Compound	Method	Remark	Result
NbGe₂(0001) contact on InAs(111)A	r2SCAN+rVV10 with HSE06 band edges	this method failed a lab check: a barrier's change between two metals on one substrate	E_c − E_F at the interface -0.0889 eV; E_F − E_v at the interface 0.380 eV
two-layer WS₂ (bulk space group 160)	r2SCAN+rVV10	this method failed a lab check: work of separation	W_sep 0.339 J/m²
Na(110) grown on Nb₂AlC(10-10), fit 4	r2SCAN+rVV10	-	ideal work of separation 0.949 J/m²; shortest interfacial contact distance 2.61 Å; work function difference (Na minus Nb₂AlC) -1.20 eV
ZrSiO₄(110) grown on SiO₂(101) (P4₁2₁2)	r2SCAN+rVV10	-	shortest interfacial contact distance 1.64 Å; interfacial dipole -1.97 eV
ScNbO₄(010) grown on rhombohedral Al₂O₃(01-12)	r2SCAN+rVV10	-	ideal work of separation 2.40 J/m²; shortest interfacial contact distance 1.88 Å; interfacial dipole -0.904 eV
Immm RbO(011) on P-6m2 GaSe(0001)	r2SCAN+rVV10	-	ideal work of separation 0.250 J/m²; shortest interfacial contact distance 3.44 Å; interfacial dipole -2.10 eV
SnS₂(0001) grown on HfSiO₄(101)	r2SCAN+rVV10	-	ideal work of separation 0.512 J/m²; shortest interfacial contact distance 2.76 Å; interfacial dipole -0.358 eV
Lu₃Hf/a-ZrO₂ interface	r2SCAN	a learned potential made the glass; this method failed a lab check: effective work function on HfO₂	effective work function 3.58 eV
Hf contact to GaAs(001)	r2SCAN	-	energy per unit interface area -0.646 J/m²
R-3m RbErS2(0001) on P63/mmc MoTe2(0001)	r2SCAN+rVV10	-	ideal work of separation 0.217 J/m²; shortest interfacial contact distance 3.67 Å; interfacial dipole -2.17 eV
Ag₂F(10-10) grown on cubic GeTe(100)	r2SCAN+rVV10	this method failed a lab check: work of separation	ideal work of separation 0.959 J/m²
vertical MoₓW₁₋ₓTe₂ (x = 0.75)/MoTeSe heterostructure of monolayers	r2SCAN+rVV10	-	interface binding energy 17.5 meV/Å^2; interlayer distance d 3.68 Å; interfacial dipole -0.112 eV